Calculated properties

| compound | space group | case | theory | result |
|---|---|---|---|---|
| trigonal IrMgRbCl6 (11-20) | P312, no. 149 | 12.5 Å thick layer | HSE06 | VBM depth below vacuum 7.20 eV |
| tetragonal Ga4ZnIr | I4/mcm, no. 140 | neutral missing Zn atom, supercell of 24 atoms | vdW-DF | mean density of states in a window of roughly ±0.4 eV centred on EF 0.406 states/eV per atom |